Formula	Symmetry	Functional	Remark	Energy relative to the C2/c structure [meV/atom]
stishovite (SiO2)	P42/mnm	PBEsol+D3	doubtful: it includes the strain energy of another functional's geometry	-21.27